First-principles data

Calculations on Bi$_2$FeF$_8$ (C2/m) with r²SCAN+U yield a ΔE$_{hull}$ of 24 meV per atom, a theoretical density of 6.47 g cm⁻³ and a formation energy with SOC of -2.469 eV atom⁻¹.